* Zr3Rh2IrAl3 (P-62m): r2SCAN electric field gradient (EFG) Vzz at iridium nuclei 21.0 ×10²¹ V/m², EFG asymmetry parameter η at the Ir site 0.00, magnitude of CQ(Ir) 415 MHz, frequency of the uppermost Ir NQR line 208 MHz
* Zr2TiIr2In3 (Amm2): r2SCAN electric field gradient (EFG) Vzz at iridium nuclei 21.8 ×10²¹ V/m², EFG asymmetry parameter η at the Ir site 0.23, magnitude of CQ(Ir) 430 MHz, frequency of the uppermost Ir NQR line 217 MHz
* Pd₄PtAu (P4/mmm): r2SCAN electric field gradient (EFG) Vzz at platinum nuclei -0.26 ×10²¹ V/m², EFG asymmetry parameter η at the Pt site 0.00, electric field gradient (EFG) Vzz at gold nuclei 1.42 ×10²¹ V/m², EFG asymmetry parameter η at the Au site 0.00, magnitude of CQ(Au) 18.8 MHz, frequency of the uppermost Au NQR line 9.39 MHz
* AgAuAl (Cmcm): r2SCAN electric field gradient (EFG) Vzz at gold nuclei 6.93 ×10²¹ V/m², EFG asymmetry parameter η at the Au site 0.62, magnitude of CQ(Au) 91.6 MHz, frequency of the uppermost Au NQR line 48.6 MHz
* Sr₃PtGa₃Ge₂ (P6̄2m): r2SCAN electric field gradient (EFG) Vzz at platinum nuclei -6.84 ×10²¹ V/m², EFG asymmetry parameter η at the Pt site 0.00
* Ti₁₂PtSn₃ (Pmmm): r2SCAN electric field gradient (EFG) Vzz at platinum nuclei -2.16 ×10²¹ V/m², EFG asymmetry parameter η at the Pt site 0.25
* NiIrZn (I4mm): r2SCAN electric field gradient (EFG) Vzz at iridium nuclei 8.38 ×10²¹ V/m², EFG asymmetry parameter η at the Ir site 0.00
* Y₂RhPt₅ (Pbam): r2SCAN electric field gradient (EFG) Vzz at rhodium nuclei -2.70 ×10²¹ V/m²
* CaIrP (I4₁md): r2SCAN electric field gradient (EFG) Vzz at iridium nuclei -24.1 ×10²¹ V/m², EFG asymmetry parameter η at the Ir site 0.92
* Mg₃RhPt₂In₃ (P6̄2m): r2SCAN electric field gradient (EFG) Vzz at platinum nuclei 7.29 ×10²¹ V/m², EFG asymmetry parameter η at the Pt site 0.00
* NdHg₂ (P6/mmm): r2SCAN electric field gradient (EFG) Vzz at mercury nuclei 32.5 ×10²¹ V/m², EFG asymmetry parameter η at the Hg site 0.00, magnitude of CQ(Hg) 304 MHz, frequency of the uppermost Hg NQR line 152 MHz
* WCrIr2 (I4/mmm): r2SCAN electric field gradient (EFG) Vzz at iridium nuclei 0.81 ×10²¹ V/m², EFG asymmetry parameter η at the Ir site 0.00, magnitude of CQ(Ir) 15.9 MHz, frequency of the uppermost Ir NQR line 7.94 MHz
* FePd₈Au₂ (C2/m): r2SCAN electric field gradient (EFG) Vzz at gold nuclei -1.04 ×10²¹ V/m², EFG asymmetry parameter η at the Au site 0.77, magnitude of CQ(Au) 13.8 MHz, frequency of the uppermost Au NQR line 7.53 MHz
* Sr₂PtGa₃ (Pmm2): r2SCAN electric field gradient (EFG) Vzz at platinum nuclei 29.3 ×10²¹ V/m², EFG asymmetry parameter η at the Pt site 0.52
* Ca₈AuSn₂ (C2/m): r2SCAN electric field gradient (EFG) Vzz at gold nuclei -5.29 ×10²¹ V/m², EFG asymmetry parameter η at the Au site 0.19, magnitude of CQ(Au) 70.0 MHz, frequency of the uppermost Au NQR line 35.2 MHz
* Pd₄Pt₂B (Fddd): r2SCAN electric field gradient (EFG) Vzz at platinum nuclei 3.53 ×10²¹ V/m², EFG asymmetry parameter η at the Pt site 0.80
* V₂Fe₂Au (P4/mbm): r2SCAN electric field gradient (EFG) Vzz at iron nuclei -2.48 ×10²¹ V/m²
* La2IrCu (Amm2): r2SCAN electric field gradient (EFG) Vzz at iridium nuclei -16.5 ×10²¹ V/m², EFG asymmetry parameter η at the Ir site 0.79, magnitude of CQ(Ir) 325 MHz, frequency of the uppermost Ir NQR line 179 MHz
* Mn4AuGeN2 (P-6m2): r2SCAN electric field gradient (EFG) Vzz at gold nuclei -7.36 ×10²¹ V/m², EFG asymmetry parameter η at the Au site 0.71, magnitude of CQ(Au) 97.3 MHz, frequency of the uppermost Au NQR line 52.6 MHz
* Cu₂HgSiTeS₃ (Cm): r2SCAN electric field gradient (EFG) Vzz at mercury nuclei -19.0 ×10²¹ V/m², EFG asymmetry parameter η at the Hg site 0.65
* KOs2O6 (Fd-3m): r2SCAN electric field gradient (EFG) Vzz at osmium nuclei -7.34 ×10²¹ V/m², EFG asymmetry parameter η at the Os site 0.28
* Mn₄Pd₃Au₈ (P4/mmm): r2SCAN electric field gradient (EFG) Vzz at gold nuclei 11.9 ×10²¹ V/m², EFG asymmetry parameter η at the Au site 0.11, magnitude of CQ(Au) 157 MHz, frequency of the uppermost Au NQR line 78.6 MHz
* Nb₅Pd₄Au (P4/mmm): r2SCAN electric field gradient (EFG) Vzz at gold nuclei -18.8 ×10²¹ V/m², EFG asymmetry parameter η at the Au site 0.00, magnitude of CQ(Au) 249 MHz, frequency of the uppermost Au NQR line 125 MHz
* YPdAu (I4mm): r2SCAN electric field gradient (EFG) Vzz at gold nuclei -14.9 ×10²¹ V/m², EFG asymmetry parameter η at the Au site 0.00, magnitude of CQ(Au) 197 MHz, frequency of the uppermost Au NQR line 98.4 MHz
* LaAu₂Ga₂ (I4/mmm): r2SCAN electric field gradient (EFG) Vzz at lanthanum nuclei -0.31 ×10²¹ V/m², magnitude of CQ(La) 1.55 MHz, frequency of the uppermost La NQR line 0.333 MHz, electric field gradient (EFG) Vzz at gold nuclei -3.93 ×10²¹ V/m², EFG asymmetry parameter η at the Au site 0.00
* Y2AuGa8 (P4/mmm): r2SCAN electric field gradient (EFG) Vzz at gold nuclei 3.62 ×10²¹ V/m², EFG asymmetry parameter η at the Au site 0.00, magnitude of CQ(Au) 47.9 MHz, frequency of the uppermost Au NQR line 23.9 MHz
* CaYPtZn (Amm2): r2SCAN electric field gradient (EFG) Vzz at platinum nuclei 21.9 ×10²¹ V/m², EFG asymmetry parameter η at the Pt site 0.44
* BaAu₂GeS₄ (C222₁): r2SCAN electric field gradient (EFG) Vzz at gold nuclei -47.0 ×10²¹ V/m², EFG asymmetry parameter η at the Au site 0.18
* CaMgAu (I4/mmm): r2SCAN electric field gradient (EFG) Vzz at gold nuclei -4.74 ×10²¹ V/m², EFG asymmetry parameter η at the Au site 0.00, magnitude of CQ(Au) 62.7 MHz, frequency of the uppermost Au NQR line 31.4 MHz
* Hf₂RhIr (Cmcm): r2SCAN electric field gradient (EFG) Vzz at iridium nuclei 15.1 ×10²¹ V/m², EFG asymmetry parameter η at the Ir site 0.95, magnitude of CQ(Ir) 297 MHz, frequency of the uppermost Ir NQR line 169 MHz
* Y₃MgRhIr₂Sn₂ (Amm2): r2SCAN electric field gradient (EFG) Vzz at iridium nuclei 30.0 ×10²¹ V/m², EFG asymmetry parameter η at the Ir site 0.82, magnitude of CQ(Ir) 592 MHz, frequency of the uppermost Ir NQR line 328 MHz
* Ba₈PdAu₂N (Cmmm): r2SCAN electric field gradient (EFG) Vzz at gold nuclei 5.40 ×10²¹ V/m², EFG asymmetry parameter η at the Au site 0.48, magnitude of CQ(Au) 71.4 MHz, frequency of the uppermost Au NQR line 37.1 MHz